Simulation summary

- Cd3Te2S (space group P3m1): r²SCAN+rVV10 ρ 5.53 g cm⁻³, energy above the lowest-energy combination of other phases 45 meV per atom, cohesive energy 2.56 eV atom⁻¹